When Al5PSb4 (R3m) (at 1.5 GPa) is calculated with DFT (PBEsol) (remark: without LO-TO splitting), the top zone-centre optical mode is 425 1/cm. We ran PET-OMat-S (machine-learned potential) on tetragonal BaCu2Bi2 (P4/nmm) (remark: without LO-TO splitting) and found that its top zone-centre optical mode is 151 1/cm. When Ag2Ga2SeSTe2 (C2) (+1% biaxial strain in the (001) plane) is calculated with r2SCAN meta-GGA (remark: without LO-TO splitting), the top zone-centre optical mode is 313 1/cm. When TiAs (P4/nmm) is calculated with HISS (remark: without LO-TO splitting), the top zone-centre optical mode is 281 1/cm.